First-principles data

NbMo2 (space group P-3m1) by DFT (PBEsol) (remark: doubtful: the cell is unstable against strain in DFT) → C11 290.4 GPa, C12 198.8 GPa, C13 174.0 GPa, C33 350.7 GPa, C44 -7.44 GPa
ThCd3 (space group P63/mmc) by PET-MAD-S 1.6 (machine-learned potential) → C11 7.43 GPa, C12 160.2 GPa, C13 57.29 GPa, C33 121.2 GPa, C44 17.44 GPa